{"formula": "a-InGaZnO4", "case": "H atom (neighbours In at 1.89 Å (which has 4 O), In at 1.98 Å (5 O); nearest O at 2.57 and 2.62 Å) at interstitial H (charge -1; as H on metal; nearest metals In at 1.9 Å, In at 2.0 Å, Ga at 3.2 Å, Ga at 3.3 Å and Ga at 3.4 Å)", "xc": "HSE06 on r2SCAN geometries", "remark": "such values missed their lab check, which had only other elements; a learned potential made the glass; usually not the lowest form at this charge; includes a lasting rearrangement of the glass", "quadrupole coupling C_Q of ²H [MHz]": 0.062, "field-gradient asymmetry η": 0.16}
{"formula": "CuAu-I ordered GaInAs2", "sg": "#115", "case": "Si hopping between interstitial positions, an ordered alloy, path: the lowest for long-range travel within one plane, charge +2", "xc": "DFT-PBEsol", "remark": "not checked against measurements", "migration barrier [eV]": 1.05}
{"formula": "gaseous LaMe2(OH)⁻", "case": "doublet, anion of: hydroxodimethyllanthanum", "xc": "ωB97X-D3(BJ)", "zero-point energy [eV]": 2.079}
{"formula": "4H-SmScO3", "case": "fully relaxed", "xc": "DFT (LDA)", "remark": "not checked against measurements; the 4H hexagonal cell's phonons weren't tested", "energy relative to the perovskite phase [meV per formula unit]": 631.3}
{"formula": "clean copper (111) surface", "case": "reaction Hf(NEtMe)4 → C12H31HfN4* + H* (by C-H scission; Hf(NEtMe)4 = tetrakis(ethylmethylamido)hafnium) at a full inhibitor layer of ethanol (bound by EtOH → C2H5O* + ½ H2; 4.7 per nm²), less one molecule per cell,, surface cell area 1.48 nm²", "xc": "optB88-vdW//r2SCAN+rVV10", "remark": "not checked against measurements", "transition-state energy (relative to the separated reactants) [eV]": 0.13, "activation barrier (from the adsorbed state) [eV]": 1.36, "shift of the transition-state energy by the inhibitor (inhibited less uninhibited surface, each at its best site) [eV]": 1.06}
{"formula": "bare Mo(110)", "case": "reaction AcOH → C2H3O2* + H* (by C-H scission; AcOH = acetic acid), 1.12 nm² cell", "xc": "optB88-vdW//r2SCAN+rVV10", "remark": "r2SCAN+rVV10 missed its lab check on barriers; the adsorbed molecule has a nearly broken bond", "activation barrier (from the adsorbed state) [eV]": 0.79}
{"formula": "amorphous ternary oxide containing gallium and zinc in a mole ratio of 5 to 1", "case": "Ga atom (neighbours O at 1.79, 1.84, 1.89 and 1.92 Å; nearest metal Ga at 3.01 Å; 4.45 Å from the defect) at an O vacancy holding one H (charge 0; as H on metal; the missing O was bonded to 3 Ga; nearest metals Ga at 1.7 Å, Ga at 1.8 Å, Ga at 2.4 Å, Ga at 3.4 Å and Ga at 3.7 Å)", "xc": "DFT-r2SCAN", "remark": "a learned potential made the glass; this form is never the stable one in HSE06", "net s spin on the atom (in its PAW sphere) [electrons]": 0.001, "net p spin on the atom (in its PAW sphere) [electrons]": 0.002, "net d spin on the atom (in its PAW sphere) [electrons]": 0.001}
{"formula": "monoclinic hafnium oxide", "case": "Ta at an interstitial site, charge 0, spin 1/2, about C1 symmetry, nucleus: Hf with 7 O at 2.07 to 2.30 Å and 1 Ta at 2.60 Å, 2.6 Å from the atom with the most spin", "xc": "DD-PBE0 on HSE06 geometries", "remark": "hardly checked against measurements for such a metal; the orbital term is left out, and may be large; the isotropic part lacks core polarization", "isotropic ¹⁷⁷Hf hyperfine coupling a [MHz]": -7.58, "axial ¹⁷⁷Hf hyperfine coupling b (A∥ = a + 2b) [MHz]": 3.77}